We ran r2SCAN+rVV10 on tetragonal NaBeP in #129 and found that its wavenumber of the strongest IR band is 395 cm⁻¹, its band strength A of the most intense infrared absorption is 1205 km/mol per formula unit, its total integrated infrared absorption intensity per unit volume is 31.85 km/mol per Å³, its fraction of the total IR intensity in the strongest line is 81 % and its maximum zone-center phonon frequency without the nonanalytic correction is 602 cm⁻¹.